Simulation summary

At the r2SCAN+rVV10 level, TlYTe2 (R-3m) shows a D_calc of 6.68 g/cm3, a ΔE vs. competing phases of -53 meV/atom and an E_coh per atom of 4.17 eV/atom. When it is measured, the density is 6.49 g/cm³ (α-NaFeO2 type, X-ray density).
According to PBEsol, for the best-conducting or the mean polarisation, Sr5Ge2Bi (I4/mcm) (wavelength: 633, thickness: 10) (remark: above a zero of ε1 at 0.35 eV that is too damped to count) has a ħω_p of the lowest plasmon (most conductive polarisation or polarisation average) of 10.87 eV.
According to r2SCAN, Ti2V2C3 (C2/c) has an atomic volume of 10.8 Å3/atom.
At the r2SCAN level, a Ti2ZnN(010) slab (Cmcm) shows a surface energy γ of 1.76 J m-2.
According to r2SCAN, an AuCu3-type NpPd3(100) slab has a surface energy γ of 1.64 J m-2.
At the r2SCAN level, AgCuInGaTe4 (I-4) shows a bulk modulus B of 48 GPa.
According to r2SCAN, MnFeCo2 (P4/mmm) has a D_calc of 8.27 g/cm3, a ΔE vs. competing phases of 15 meV/atom, an E_coh per atom of 4.54 eV/atom and a DOS(EF) of 0.32 per eV per atom.
According to r2SCAN's bands fitted to HSE06's (with spin-orbit coupling), ordered As2Te1.5Se1.5 (R3m) has a HSE06 band gap of the underlying bands, including spin–orbit coupling of 0.48 eV.